r²SCAN molecular dynamics gives the recoil ejection of Si from the surface of Si(100)-(2×1), with one H on each dimer atom (kick along the outward normal to the Si atom, which has 4 Si-Si bonds to the surface and lies 2.61 Å below the highest atom, 1.18 nm² cell at 0 K, one trajectory after a recoil of 12.36 eV) a rise of the Si (at 55.06 fs) of 3.51 Å, a rise of the Si (at 67.73 fs) of 4.03 Å, a rise of the Si (at 83.13 fs) of 4.52 Å, a rise of the Si (at 105.13 fs) of 5.03 Å and a rise of the Si (at 140.33 fs) of 5.50 Å.